With transition-state theory on ωB97M-V//r2SCAN+rVV10, we obtain for the etch step *HfCl3 + HF(g) → *HfCl3-F + H (on 1 O) (HF splitting its H-F bond) on chlorinated m-HfO2(-111), terminal Cl 2.3 nm⁻², bridging Cl 6.9 nm⁻² (surface unit cell of 1.31 nm²) (remark: not checked against measurements; includes the strain of a crowded layer) a log10 of the rate of crossing the barrier in s⁻¹ (from the gas at 1 Torr, per free site, 25 °C) of -11.2, a log10 of the rate of crossing the barrier in s⁻¹ (from the gas at 1 Torr, per free site, 250 °C) of -5.5, a log10 of the rate of crossing the barrier in s⁻¹ (from the gas at 1 Torr, per free site, 600 °C) of -2.4, a log10 of the rate constant of crossing the barrier in s⁻¹ (from the adsorbed state, 25 °C) of -6.7, a log10 of the rate constant of crossing the barrier in s⁻¹ (from the adsorbed state, 250 °C) of 1.2 and a log10 of the rate constant of crossing the barrier in s⁻¹ (from the adsorbed state, 600 °C) of 5.3.
Calculations on the etch step (*Ge)2(*GeCl)SiCl + HCl(g) → (*Ge)2SiCl2 + *GeHCl (HCl breaking the Si-Ge dimer bond; Ge in place of three of the site's Si neighbours) on Si(100)-(2×1):Cl with one Cl on each dimer atom (surface unit cell of 1.18 nm²) with transition-state theory on ωB97M-V//r2SCAN+rVV10 (remark: r2SCAN+rVV10 missed its lab check on barriers) yield a log10 of the rate of crossing the barrier in s⁻¹ (from the gas at 1 Torr, per free site, 25 °C) of -27.2, a log10 of the rate of crossing the barrier in s⁻¹ (from the gas at 1 Torr, per free site, 250 °C) of -14.4, a log10 of the rate of crossing the barrier in s⁻¹ (from the gas at 1 Torr, per free site, 600 °C) of -7.5, a log10 of the rate constant of crossing the barrier in s⁻¹ (from the adsorbed state, 25 °C) of -20.7 and a log10 of the rate constant of crossing the barrier in s⁻¹ (from the adsorbed state, 250 °C) of -7.0.
Calculations on the etch step (*O)2SiF2 + PF5(g) → (*O)SiF3 + *OPF4 (PF5 breaking the Si-O back bond) on SiO2(0001) (α-quartz, 9.7 geminal SiOH/nm²) (1.44 nm² supercell) with transition-state theory on rev-vdW-DF2//r2SCAN+rVV10 (remark: r2SCAN+rVV10 missed its lab check on barriers) yield a log10 of the rate of crossing the barrier in s⁻¹ (from the gas at 1 Torr, per free site, 25 °C) of -46.8, a log10 of the rate of crossing the barrier in s⁻¹ (from the gas at 1 Torr, per free site, 250 °C) of -27.1, a log10 of the rate of crossing the barrier in s⁻¹ (from the gas at 1 Torr, per free site, 600 °C) of -16.4, a log10 of the rate constant of crossing the barrier in s⁻¹ (from the adsorbed state, 25 °C) of -41.2, a log10 of the rate constant of crossing the barrier in s⁻¹ (from the adsorbed state, 250 °C) of -19.3 and a log10 of the rate constant of crossing the barrier in s⁻¹ (from the adsorbed state, 600 °C) of -7.7.
With transition-state theory on RPBE//r2SCAN+rVV10, we obtain for the reaction SiH3CH3(g) → SiH2CH3* + H* (dissociative adsorption; SiH2CH3 goes to the Ge atom and H to the Si atom) at the two atoms of one dimer (bare Si and bare Ge) on 2×1-reconstructed Si(001), otherwise H-terminated (surface cell area 2.36 nm²) (remark: r2SCAN+rVV10 missed its lab check on barriers) a log10 of the rate of crossing the barrier in s⁻¹ (from the gas at 1 Torr, per free site, 400 °C) of -1.9, a log10 of the rate of crossing the barrier in s⁻¹ (from the gas at 1 Torr, per free site, 600 °C) of -1.0, a log10 of the rate of crossing the barrier in s⁻¹ (from the gas at 1 Torr, per free site, 800 °C) of -0.4 and a log10 of the rate of crossing the barrier in s⁻¹ (from the gas at 1 Torr, per free site, 1000 °C) of 0.0.
Calculations on the etch step (*Ge)3GeCl + MeOH(g) → (*Ge)3Ge(OCH3) + HCl(g) (MeOH replacing Cl) on Cl/Ge(111) at a coverage of one Cl on every top-layer Ge atom (1.25 nm² supercell) with transition-state theory on HSE06-D3(BJ)//r2SCAN+rVV10 with a ωB97M-V cluster correction (remark: r2SCAN+rVV10 missed its lab check on barriers) yield a log10 of the rate of crossing the barrier in s⁻¹ (from the gas at 1 Torr, per free site, 25 °C) of -17.7, a log10 of the rate of crossing the barrier in s⁻¹ (from the gas at 1 Torr, per free site, 250 °C) of -10.0, a log10 of the rate of crossing the barrier in s⁻¹ (from the gas at 1 Torr, per free site, 600 °C) of -5.8, a log10 of the rate constant of crossing the barrier in s⁻¹ (from the adsorbed state, 25 °C) of -10.4 and a log10 of the rate constant of crossing the barrier in s⁻¹ (from the adsorbed state, 250 °C) of -1.8.